Computed values

r²SCAN gives a (010) slab of Ti3SbN [Cmcm] a surface energy σ of 1.27 J/m2.
r²SCAN predicts that Ag4Al3 [Immm] has a heat of formation of -0.04 eV per atom.
r²SCAN predicts that the (061) surface of LaNi2Si [Cmcm] (no spin) has a surface energy σ of 1.31 J/m2.
HSE06 gives SrGd2O4 [Pnma] a calculated direct band gap of 5.10 eV, a calculated Eg^SOC of 5.07 eV, a density of 7.28 g/cm^3 and an energy relative to the most stable decomposition products of 15 meV/atom.
r²SCAN predicts that TlTaO4 [P2/c] has a B0 of 156 GPa.
LDA predicts that Y5Se2 [C2/c] has a heat of formation of -1.00 eV per atom.
r2SCAN+rVV10 predicts that CaAu [Cmcm] has a shear modulus of 21 GPa and a Young's modulus E of 57 GPa.
HSE06 predicts that HoInTe2 [R-3m] (remark: 4f levels left out) has a calculated VBM–CBM gap of 0.19 eV.
r²SCAN gives a (001) slab of Zr3Sn4Sb2 [C2] (slab: large) a r²SCAN ΔE_ads(F) of -2.017 eV.
r2SCAN+rVV10 predicts that the (103) surface of LiLaBi2 [P4/nmm] has a surface energy σ of 0.84 J/m2.
G0W0@r2SCAN, before the exciton gives CaSnF6 [R-3] a calculated QP gap Eg (G₀W₀, no e–h interaction) of 10.66 eV.
HSE06 predicts that Pb2Bi2Te5 [P-3m1] has a calculated VBM–CBM gap of 1.00 eV.
BEEF-vdW, on RPBE's structures gives a (11-21) slab of Co6Si2B [P-62m] an O adsorption energy (BEEF-vdW) of -0.95 eV.
RPBE gives a (211) slab of Nb4NiGa [P4/mcc] a DFT (RPBE) adsorption energy for H* of -0.84 eV.
r²SCAN gives the (10-12) surface of Sc5Ru3 [P63/mcm] a surface energy σ of 1.33 J/m2.
r²SCAN predicts that AgZn2O(BO3) [P2_1/c] has a density of 4.71 g/cm^3, an energy relative to the most stable decomposition products of 74 meV/atom and a cohesive energy of 4.49 eV per atom.
HSE06 gives CdGaBO4 [Pnma] a calculated VBM–CBM gap of 4.28 eV.
r²SCAN predicts that copper metagermanate [P2_1/c] (remark: the magnetic order is undecided) has a net magnetic moment μ of 0.00 μB per atom.
r2SCAN+rVV10 gives SrZn4Te5 [P3m1] a net magnetic moment μ of 0.00 μB per atom.
DD-RSH-CAM with spin-orbit coupling gives Cs2MgSnTe4 [I-42m] a calculated difference between the lowest direct and fundamental band gaps (E_dir − Eg) in DD-RSH-CAM of 0.62 eV.
r2SCAN+rVV10 predicts that Y6BiSe4 [Cmcm] has an elongation of the crystal's equilibrium form of 1.14, a flatness of the equilibrium crystal shape of 1.026, a percentage of total facet area from the dominant form in the equilibrium morphology of 55 %, a surface energy weighted by Wulff facet area fractions of 0.87 J/m2, an E_form (5 nm NP) of -1.508 eV per atom and a sphericity Ψ of the equilibrium particle shape of 0.88.
r2SCAN+rVV10 predicts that ScInS3 [Cmc2_1] has a shear modulus of 20 GPa and a Young's modulus E of 51 GPa.
r²SCAN predicts that a (111) slab of FeCo4Al3 [P4/mmm] has a surface energy σ of 2.57 J/m2.
r²SCAN gives a neutral Tl vacancy in Ho5Tl3 [P63/mcm] (Tl-rich) a defect formation enthalpy ΔHf of 2.24 eV.